Simulation summary

Q: What does r2SCANh give for tetragonal BaCu2S2 (barium copper sulfide) in I41/amd, tetragonal?
A: The magnetic moment is 0.00 μB per atom.

Task: estimate the HSE result for ZrSnN2 in R3m.
Answer: calculated band gap 1.45 eV

Experimentally, ZrO2 (phase not stated) has a bulk modulus of 212 GPa.
Q: What does r²SCAN give for ZrO2 in P4/n?
A: The bulk modulus is 209 GPa.

Experimentally, BiNbO4 (phase not stated) has a density of 7.297 g/cm³ (from XRD lattice parameters).
Task: estimate the r²SCAN result for orthorhombic BiNbO4 (bismuth niobium oxide) in Cmc21, orthorhombic.
Answer: density 7.04 g/cm³, energy above competing phases 49 meV/atom and cohesive energy 5.60 eV/atom

Task: estimate the r²SCAN result for Ta4CrSi3 in I4/mcm.
Answer: shear modulus 139 GPa and Young's modulus 344 GPa

Q: What does r²SCAN give for a hexagonal intermetallic Mn3Ir4Ga(10-10) slab in P-6m2, hexagonal?
A: The surface energy is 1.88 J/m².

Q: What does r²SCAN give for triclinic CuZr2O5 (copper zirconium oxide) in P-1, triclinic?
A: The formation energy is -2.94 eV per atom.

Task: estimate the r²SCAN result for monoclinic Ca2CoFe2N3 (calcium cobalt iron nitride) in C2/c, monoclinic.
Answer: volume 13.6 Å³ per atom

Q: What does r²SCAN give for Cu6In in Imma?
A: The volume is 13.1 Å³ per atom.

Q: What does r²SCAN give for Mn2GaC MAX phase in P63/mmc?
A: The shear modulus is 97 GPa and the Young's modulus is 243 GPa.

In experiments on CuFeO2 (delafossite, R-3m), the density is 5.503 g/cm³ (calculated from lattice constants, X-ray cell).
Task: estimate the r2SCAN+U result for rhombohedral CuFeO2 (copper iron oxide) in R3c, rhombohedral.
Answer: density 4.04 g/cm³ and energy above competing phases 178 meV/atom

Q: What does r²SCAN give for orthorhombic Zr5B4 (zirconium boride) in Pnma, orthorhombic?
A: The density is 6.22 g/cm³, the energy above competing phases is 156 meV/atom, the cohesive energy is 6.47 eV/atom and the states at Fermi level is 0.70 per eV per atom.

Task: estimate the r2SCAN+rVV10 result for the (11-20) facet of rhombohedral K3CaY3Te7 (potassium calcium yttrium telluride) in R3m, rhombohedral.
Answer: surface energy 0.65 J/m²

Task: estimate the r2SCAN+U result for tetragonal MgFe8Ga2TiO16 in I-42d, tetragonal.
Answer: magnetic moment 0.00 μB per atom

Task: estimate the r2SCAN+rVV10 result for monoclinic Ag2SeO3 in P21/c, monoclinic (no spin).
Answer: calculated least direct gap 2.24 eV

Task: estimate the r²SCAN result for NaAgF2 in R-3m.
Answer: formation energy -2.05 eV per atom

Task: estimate the r2SCAN+rVV10 result for orthorhombic Lu2In3P5 (lutetium indium phosphide) in Cmc21, orthorhombic.
Answer: density 6.54 g/cm³, energy above competing phases 260 meV/atom and cohesive energy 4.16 eV/atom

Task: estimate the r2SCAN+rVV10 result for monoclinic intermetallic BaSr3Ag4Bi4 in C2/m, monoclinic.
Answer: density 7.59 g/cm³, energy above competing phases 4 meV/atom, cohesive energy 3.29 eV/atom and states at Fermi level 0.01 per eV per atom

Task: estimate the r²SCAN result for Co6Pd3C in P63/mmc.
Answer: bulk modulus 170 GPa

Task: estimate the r²SCAN result for cubic intermetallic NbCrCo2 in F-43m, cubic.
Answer: magnetic moment 1.25 μB per atom

Q: What does r²SCAN give for CaCuMgVSe4 in P4/nmm?
A: The formation energy is -1.12 eV per atom.

Task: estimate the r²SCAN result for Sn2Ge in R-3m.
Answer: density 7.00 g/cm³, energy above competing phases 240 meV/atom, cohesive energy 3.23 eV/atom and states at Fermi level 0.43 per eV per atom

Task: estimate the r²SCAN result for Ga2C in P21/m.
Answer: density 4.87 g/cm³, energy above competing phases 80 meV/atom, cohesive energy 4.35 eV/atom and states at Fermi level 0.18 per eV per atom

Q: What does HSE give for MnAlTaO6 in P42nm?
A: The magnetic moment is 0.00 μB per atom.

Task: estimate the HSE result for monoclinic ErNi2ScO5 (erbium nickel scandium oxide) in P2/c, monoclinic (remark: 4f moments left out).
Answer: magnetic moment 0.00 μB per atom

Q: What does r²SCAN give for ScPtZn2 in P4/mmm?
A: The formation energy is -0.64 eV per atom.

As measured, B2O3 (P3121) has a density of 2.56 g/cm³ (B2O3-I (hexagonal)) and a cohesive energy of 6.4718 eV per atom (hexagonal, 0 K).
Q: What does r²SCAN give for alpha-B2O3?
A: The density is 2.53 g/cm³, the energy above competing phases is -1284 meV/atom and the cohesive energy is 6.72 eV/atom.

Task: estimate the r2SCAN+rVV10 result for triclinic LuMoO3 (lutetium molybdenum oxide) in P-1, triclinic.
Answer: volume 11.8 Å³ per atom

Task: estimate the r2SCAN+U result for Mn2AlO2F3 in P21.
Answer: magnetic moment 0.00 μB per atom

Q: What does r2SCAN+rVV10 give for Hf2SiN4 in Pca21?
A: The calculated band gap is 2.18 eV.

Q: What does r2SCAN+U give for the (113) facet of tetragonal Pr2NiO4 (praseodymium nickel oxide) in P42/ncm, tetragonal?
A: The surface energy is 1.20 J/m².

Task: estimate the r²SCAN result for tetragonal Pt48B25N20 in P-4, tetragonal (remark: the magnetic order is undecided).
Answer: magnetic moment 0.09 μB per atom